Task: estimate the r2SCAN shifted to the HSE06 gap result for NaCuZrSe2S (C2/m).
Answer: theoretical absorption onset relative to the band gap 0.02 eV, photon energy hν at the 10 per micron onset of direct absorption 2.25 eV, 589 nm absorption coefficient due to k-conserving transitions 6.1 per μm and ideal solar conversion efficiency of a 0.5 micron thick PV cell without phonon-assisted absorption 29.5 %

Q: What does r2SCAN+U shifted to the HSE06 gap give for nickel palladium oxide (Ni3PdO6) (No. 146)?
A: The theoretical absorption onset relative to the band gap is 0.04 eV, the photon energy hν at the 10 per micron onset of direct absorption is 1.76 eV, the 589 nm absorption coefficient due to k-conserving transitions is 39 per μm and the ideal solar conversion efficiency of a 0.5 micron thick PV cell without phonon-assisted absorption is 28.3 %.

Task: estimate the r2SCAN shifted to the HSE06 gap result for calcium indium rhodium oxide (Ca2InRh3O8) (No. 160).
Answer: theoretical absorption onset relative to the band gap 0.01 eV, photon energy hν at the 10 per micron onset of direct absorption 3.03 eV, 589 nm absorption coefficient due to k-conserving transitions 2.0 per μm and ideal solar conversion efficiency of a 0.5 micron thick PV cell without phonon-assisted absorption 20.7 %

Task: estimate the r2SCAN+U+rVV10 shifted to the HSE06 gap result for potassium silver iron bromide (KAgFe2Br8) (No. 147).
Answer: theoretical absorption onset relative to the band gap 0.01 eV, photon energy hν at the 10 per micron onset of direct absorption 2.57 eV, 589 nm absorption coefficient due to k-conserving transitions 0.00 per μm and ideal solar conversion efficiency of a 0.5 micron thick PV cell without phonon-assisted absorption 13.1 %

Q: What does r2SCAN shifted to the HSE06 gap give for gold iridium sulfide (AuIrS2) (No. 166)?
A: The theoretical absorption onset relative to the band gap is 0.42 eV, the photon energy hν at the 10 per micron onset of direct absorption is 2.67 eV, the 589 nm absorption coefficient due to k-conserving transitions is 0.00 per μm and the ideal solar conversion efficiency of a 0.5 micron thick PV cell without phonon-assisted absorption is 9.9 %.

Task: estimate the r2SCAN shifted to the HSE06 gap result for RhPSe (No. 31).
Answer: theoretical absorption onset relative to the band gap 1.06 eV, photon energy hν at the 10 per micron onset of direct absorption 2.01 eV, 589 nm absorption coefficient due to k-conserving transitions 24 per μm and ideal solar conversion efficiency of a 0.5 micron thick PV cell without phonon-assisted absorption 6.2 %

Q: What does r2SCAN+U shifted to the HSE06 gap give for CaTiTaP3O12 (No. 161)?
A: The theoretical absorption onset relative to the band gap is 0.02 eV, the photon energy hν at the 10 per micron onset of direct absorption is 3.79 eV, the 589 nm absorption coefficient due to k-conserving transitions is 2.0 per μm and the ideal solar conversion efficiency of a 0.5 micron thick PV cell without phonon-assisted absorption is 13.4 %.

Task: estimate the r2SCAN+rVV10 shifted to the HSE06 gap result for YCaAsSe (No. 160).
Answer: theoretical absorption onset relative to the band gap 0.86 eV, photon energy hν at the 10 per micron onset of direct absorption 2.21 eV, 589 nm absorption coefficient due to k-conserving transitions 6.6 per μm and ideal solar conversion efficiency of a 0.5 micron thick PV cell without phonon-assisted absorption 11.0 %

Q: What does r2SCAN+rVV10 shifted to the HSE06 gap give for sodium scandium zirconium selenide (Na2Sc2ZrSe6) (No. 12)?
A: The theoretical absorption onset relative to the band gap is 0.81 eV, the photon energy hν at the 10 per micron onset of direct absorption is 2.63 eV, the 589 nm absorption coefficient due to k-conserving transitions is 0.00 per μm and the ideal solar conversion efficiency of a 0.5 micron thick PV cell without phonon-assisted absorption is 7.2 %.

Q: What does r2SCAN shifted to the HSE06 gap give for lanthanum uranium plutonium nitride (La2UPuN6) (No. 14)?
A: The theoretical absorption onset relative to the band gap is 0.11 eV, the photon energy hν at the 10 per micron onset of direct absorption is 2.55 eV, the 589 nm absorption coefficient due to k-conserving transitions is 3.0 per μm and the ideal solar conversion efficiency of a 0.5 micron thick PV cell without phonon-assisted absorption is 21.0 %.

Task: estimate the r2SCAN+rVV10 shifted to the HSE06 gap result for thallium gold thorium telluride (TlAuThTe3) (No. 63).
Answer: theoretical absorption onset relative to the band gap 0.25 eV, photon energy hν at the 10 per micron onset of direct absorption 2.25 eV, 589 nm absorption coefficient due to k-conserving transitions 6.2 per μm and ideal solar conversion efficiency of a 0.5 micron thick PV cell without phonon-assisted absorption 24.7 %

Q: What does r2SCAN shifted to the HSE06 gap + spin-orbit coupling give for rubidium silver lead bromide (RbAgPb2Br6) (No. 146)?
A: The theoretical absorption onset relative to the band gap is 0.07 eV, the photon energy hν at the 10 per micron onset of direct absorption is 2.92 eV, the 589 nm absorption coefficient due to k-conserving transitions is 0.00 per μm and the ideal solar conversion efficiency of a 0.5 micron thick PV cell without phonon-assisted absorption is 13.1 %.

Q: What does r2SCAN+rVV10 shifted to the HSE06 gap give for RaAsH (No. 160)?
A: The theoretical absorption onset relative to the band gap is 0.39 eV, the photon energy hν at the 10 per micron onset of direct absorption is 2.28 eV, the 589 nm absorption coefficient due to k-conserving transitions is 7.2 per μm and the ideal solar conversion efficiency of a 0.5 micron thick PV cell without phonon-assisted absorption is 18.6 %.

Q: What does r2SCAN shifted to the HSE06 gap + spin-orbit coupling give for NH4PbI3 (No. 62)?
A: The theoretical absorption onset relative to the band gap is 0.03 eV, the photon energy hν at the 10 per micron onset of direct absorption is 2.91 eV, the 589 nm absorption coefficient due to k-conserving transitions is 0.00 per μm and the ideal solar conversion efficiency of a 0.5 micron thick PV cell without phonon-assisted absorption is 12.6 %.

Task: estimate the r2SCAN shifted to the HSE06 gap + spin-orbit coupling result for calcium scandium telluride (CaSc2Te4) (No. 10).
Answer: theoretical absorption onset relative to the band gap 0.94 eV, photon energy hν at the 10 per micron onset of direct absorption 2.00 eV, 589 nm absorption coefficient due to k-conserving transitions 14 per μm and ideal solar conversion efficiency of a 0.5 micron thick PV cell without phonon-assisted absorption 9.3 %

Task: estimate the r2SCAN+rVV10 shifted to the HSE06 gap result for strontium bismuth telluride (SrBi2Te4) (No. 63).
Answer: theoretical absorption onset relative to the band gap 0.26 eV, photon energy hν at the 10 per micron onset of direct absorption 1.54 eV, 589 nm absorption coefficient due to k-conserving transitions 44 per μm and ideal solar conversion efficiency of a 0.5 micron thick PV cell without phonon-assisted absorption 25.4 %